Computed values

Within ωB97M-V/SMD//B3LYP-D4, the second transition state in the aqueous oxidation of the Si-Ge bond of SiH2(OH)-GeH3 (a cluster model of SiGe) by peracetic acid with HF (3 further explicit waters, etchant at 1 mol/L, its parts already together, multistep oxidation; at this point: Si-O forms and H transfer) is found to have a WBI(Si–Ge_leaving) of 0.88, an IAO-derived charge of the silicon center of 0.97 e, an IAO partial charge of the leaving germanium atom of 0.15 e and a Wiberg bond order of the Si–O bond being formed of 0.22. Vacancy-mediated migration of zirconium in tantalum disilicide (space group P6222, hexagonal) (on the Ta sublattice, in a pair with one Ta vacancy) was studied in RPBE on r2SCAN geometries (remark: the same calculation in r2SCAN missed its lab check; an upper bound), where its diffusion activation energy at constant vacancy concentration equals 5.28 eV. Hydrogen incorporated on the selenium sublattice (H_Se) in MgZn7Se8 (space group F-43m, cubic) (ordered-alloy host, Wyckoff position 16e, coordinated by 3 Zn and 1 Mg (mean bond length 2.47 Å)) was studied in r2SCAN with HSE06 band edges (remark: this method missed its lab check on levels), where its no-phonon line energy for hole trapping by the defect in charge state -1 equals 1.62 eV, its lattice relaxation energy for hole capture by the -1 charge state equals 0.94 eV, its mean energy of the phonons coupled to hole capture by a centre of charge -1 equals 41 meV, its classical hole capture barrier (q = -1) equals 0.12 eV and its full width at half maximum of the emission band at 300 K for hole capture at charge -1 equals 0.57 eV. Antimony incorporated on the gallium sublattice (Sb_Ga) in Ga3AlP4 (space group P-43m, cubic) (alloy with an ordered atomic arrangement) was studied in DD-RSH-CAM, where its minimum Sb–P interatomic distance in charge state +2 equals 2.47 angstrom, its displacement of Sb from the lattice site in charge state +2 equals 0.00 angstrom, its minimum Sb–P interatomic distance in charge state +1 equals 2.55 angstrom, its displacement of Sb from the lattice site in charge state +1 equals 0.02 angstrom, its minimum Sb–P interatomic distance in charge state 0 equals 2.58 angstrom and its displacement of Sb from the lattice site in charge state 0 equals 0.19 angstrom. A missing cadmium atom (v_Cd) in sphalerite-type cadmium(II) telluride (net spin moment: 1 μB for charge -1, 0 μB for charge -2) was studied in DD-r2SCAN (remark: one charge is never the lowest (negative U); such values missed their lab check), where its vertical emission energy for recombination of a conduction band electron with the defect in charge state -1 equals 0.94 eV and its vertical hole photoionization energy of the defect in charge state -1 equals 0.86 eV. the reaction Al(iPr-amd)(CH3)* → Al(CH3)* + iPr-amd* on Al/Cu-terminated θ-CuAl2(101) (iPr-amd: N,N'-diisopropylacetamidinate) was studied in harmonic transition-state theory on RPBE//rev-vdW-DF2 (remark: the surface itself rearranges), where its lg(k_fwd/s⁻¹) at 200 °C equals -3.5, its lg(k_fwd/s⁻¹) at 300 °C equals -0.8, its lg(k_fwd/s⁻¹) at 400 °C equals 1.1 and its lg(k_rev/s⁻¹) at 300 °C, site-normalised, unit coverages equals 0.5. Within HSE06, hydrogen in an interstitial position neighboring a native carbon interstitial (H_i–C_i) in cubic diamond (carbon) (net spin moment: 0 μB for charge +1, 1 μB for charge 0) (remark: such values missed their lab check) is found to have an E(q = +1, R_eq of q = 0) − E(q = +1, R_eq of q = +1) of 0.11 eV, a S (q = +1, from the q = 0 geometry) of 1.2, a 1D effective phonon energy ħΩ, charge +1, +1/0 CCD of 88 meV, an E(q = 0, R_eq of q = +1) − E(q = 0, R_eq of q = 0) of 0.11 eV, a S (q = 0, from the q = +1 geometry) of 1.2 and a 1D effective phonon energy ħΩ, charge 0, +1/0 CCD of 91 meV. Within r2SCAN+rVV10 on rev-vdW-DF2 geometries, an ordered monolayer of C6H6O (R-OH → RO* + ½ H2, R = phenyl) on bare Ta(110) (5.21 molecules per nm², 2 per cell) (remark: this kind of calculation missed its lab check; such changes were mostly too negative) is found to have a work function difference (coated minus uncoated) of -2.20 eV. Within RPBE//rev-vdW-DF2, the reaction Ru(CH2CHCHCH2)(PhEt)* → Ru(CH2CHCHCH2)* + PhEt* on Ru(0001) precovered with 0.6 PhEt per nm² (1.59 nm² cell, PhEt: ethylbenzene) (remark: the clean surface was searched harder than the layer; the top lies below the separated reactants or products) is found to have a ΔΔE_TS (covered − clean, each vs. gas phase) of 0.01 eV. c-Si (Fd-3m) at a substitutional V doping level of 7.7×10²⁰ cm⁻³ (atomic fraction 1.56%) (without spin-orbit coupling, periodic arrangement of neutral dopant atoms, undoped bulk r2SCAN cell dimensions) was studied in r2SCAN (remark: not checked against measurements; its carriers are neither clearly free nor bound; the valence band edge is ill-defined), where its mean energy of the majority-spin V d level in the conduction band above the valence band edge equals 1.34 eV, its bottom of the majority-spin V d level in the conduction band, above the valence band edge equals 1.04 eV, its maximum energy of the majority-spin V d-like conduction-band resonance above E_VBM equals 1.73 eV, its occupation of the majority-spin V d level in the conduction band equals 0.0 % and its localisation on the V atom of the majority-spin V d band in the conduction band equals 45 %. H_i in the interfacial region of Si4O5N2 on Si(001) (1.3 Å into the Si from interface 1, bonded to 1 N at charge +1, bonded to 1 Si at charge -1) was studied in HISS (remark: one site in one model; one charge is only metastable; its rebonding leaves an atom further out short of a bond; its depth differs with its charge; the same calculation in HSE06 missed its lab check), where its +1/0 CTL with respect to the VBM of Si equals 1.62 eV. Within HISS, phosphorus substituting for silicon with added hydrogen close to the interface of SiO2 with the (0001) and (000-1) faces of 4H-SiC (d = 5.8 Å into 4H-SiC, interface 1: SiO2/Si-face 4H-SiC(0001)) (remark: one site in one model; the passivant doesn't stay bonded at the defect; not checked against measurements) is found to have a passivation energy E_pass vs. H2 molecules at E_F = E_v + E_g/2 of 4H-SiC (exothermic if negative) of 2.33 eV. Within r2SCAN, AlAs (F-43m) with Sn on 3.12% of the Al sites (6.8×10²⁰ cm⁻³) (periodic array of neutral dopants, at the undoped r2SCAN lattice, no spin-orbit coupling) (remark: not checked against measurements; its carriers are neither clearly free nor bound) is found to have a doping-induced valence band edge shift (aligned at the host cores) of -0.032 eV, a valence-band-edge spectral weight after doping of 99 %, a VBM weight on Sn of 0.9 %, a CBM shift upon doping, with host-core alignment of -0.046 eV, a CBM spectral weight of 99 % and a Sn character of the CBM of 5.2 %. gaseous Ca(OH)2 (name: dihydroxocalcium) was studied in binary-encounter-Bethe (BEB) theory on G0W0 levels//ωB97X-D3(BJ) (remark: not checked against measurements), where its total ionization cross section at an incident electron energy of 10 eV equals 0.00414 Å², its total ionization cross section at an incident electron energy of 12 eV equals 0.680 Å², its total ionization cross section at an incident electron energy of 15 eV equals 1.77 Å², its total ionization cross section at an incident electron energy of 20 eV equals 3.51 Å², its total ionization cross section at an incident electron energy of 30 eV equals 5.66 Å² and its total ionization cross section at an incident electron energy of 50 eV equals 7.46 Å². Y–O bond cleavage by HF in the yttrium silicate cluster model Y(OH)2(H2O)-OSi(OH)3 in aqueous solution (pathway with the entering group first bound to the metal, at 1 M etchant with 3 more explicit waters) was studied in ωB97M-V/SMD//B3LYP-D4 (remark: this method missed its lab check; includes the metal's uptake of water; the metal may hold too few waters; forms with a further bridge, which can be much lower, were left out), where its ΔG‡(TS1) vs. separated reactants (Y–F formation, 25 °C) equals -65.2 kJ/mol, its Gibbs free energy change from the separated reactants to the bond-intact intermediate bearing a new non-water ligand on the metal center at 25 °C equals -97.9 kJ/mol and its Gibbs energy at 25 °C of the second transition state, where the yttrium–oxygen bond breaks, referenced to infinitely separated reactants equals -61.7 kJ/mol. Within PBEsol, wurtzite ZnO with 8.33% Na on the cation sublattice compensated by V_O on 4.17% of O sites (zero external stress, random alloy modelled by one Zn44Na4O46 SQS) (remark: not checked against measurements; the gap is narrow, which makes responses unsure) is found to have a low-frequency dielectric constant for E ⊥ c, clamped cell of 9.74 and a static dielectric constant along c at fixed strain of 10.51. Within B2GP-PLYP-D3(BJ)//ωB97X-D3(BJ), the gas-phase dissociative electron attachment e⁻ + YCl2(NHtBu) → YCl2⁻ + NHtBu (remark: not checked against measurements) is found to have a thermodynamic energy threshold E_thr at 0 K of 2.58 eV. Within ωB97X-D3(BJ), the reactant complex of the gas-phase ligand exchange WH(O)Cl3 + AlH3 → WH2(O)Cl2 + AlH2Cl (singlet) is found to have a tungsten–chlorine distance for the bond that the reaction cleaves of 2.29 angstrom, a Mayer bond order for the tungsten–chlorine bond that undergoes cleavage in the reaction of 1.11, an aluminum–hydrogen distance for the bond that the reaction cleaves of 1.86 angstrom, a Mayer bond order for the aluminum–hydrogen bond that undergoes cleavage in the reaction of 0.27, a tungsten–hydrogen distance for the bond that the reaction forms of 1.77 angstrom and a W-H Mayer bond order (bond formed by the reaction) of 0.64. monoclinic (P21/c) ZrO2 with Zn on 6.25% of the cation sites and Mo on 6.25% of the cation sites (stress-free, one quasi-random Zr28Zn2Mo2O64 cell) was studied in HSE06 (remark: not checked against measurements), where its calculated electronic band gap (counting any defect levels) equals 3.38 eV. C on O's site in HfZrO4 (space group Pc) (on the O site with 2 Hf + 2 Zr neighbours at a mean 2.19 Å, net spin 1 μB at charge +5 and 0 μB at charge +4) was studied in r2SCAN (remark: it has rearranged away from the named sites; one charge is never the lowest (negative U); an unsure charge correction; a lower structure may be missing; such values missed their lab check), where its free-to-bound emission linewidth at 0 K (electron capture in charge state +5) equals 0.61 eV. Within RPBE//rev-vdW-DF2, the splitting of surface-bound SiH4 into adsorbed SiH3 and one hydrogen adatom on the silicon-terminated (112) face of tetragonal MoSi2 precovered with 9.7 fluorine atoms per square nanometer (lateral cell area: 1.24 nm²) (remark: the surface itself rearranges; the barrier may be too high, as the path starts above the reactants' lowest state; the layer rearranges into a higher form than its reference, and a lower one may exist; may include a further rebuilding of the surface) is found to have a reverse barrier referenced to the products adsorbed separately of 1.20 eV. O adatom on Rh(111) precovered with 1.3 hexafluoroacetylacetonate per nm² (1.57 nm² cell, hfac: hexafluoroacetylacetonate) was studied in optB88-vdW//rev-vdW-DF2 (remark: the same calculation in rev-vdW-DF2 missed its lab check on clean surfaces), where its formation energy relative to H2O(g) and H2(g) equals 0.20 eV. Within BEEF-vdW on rev-vdW-DF2 geometries, an ordered monolayer of the phosphonic acid C10H6F17O3P (R-PO(OH)2 → RPO3H* + ½ H2, R = 1H,1H,2H,2H-perfluorodecyl) on pristine (111) facet of Al (remark: not checked against measurements; a thicker slab binds a little more weakly; a small difference, which magnifies errors) is found to have an energy change per molecule added on taking the packing density from 2.42 to 2.90 per nm² (negative if energy is released) of -3.3 eV and an energy change per molecule added on taking the packing density from 2.90 to 3.63 per nm² (negative if energy is released) of -2.3 eV. As migration by the interstitial mechanism in ZrSiO4 (space group I41/amd) (path: the lowest for long-range travel along one line, charge +3) was studied in HSE06 (remark: a rival form or path lies close; not checked against measurements), where its lowest principal value of the migration dipole tensor, P_saddle − ⟨P_ground⟩ with the ground state averaged over its orientations (positive when it dilates the lattice) equals -4.9 eV, its second-largest eigenvalue of the migration dipole tensor P_sad − ⟨P_gs⟩, ground state averaged over its orientations, positive sign for dilation equals -0.6 eV and its largest principal value of the saddle-point elastic dipole tensor relative to the orientationally averaged ground-state dipole tensor (positive for lattice expansion) equals 6.0 eV.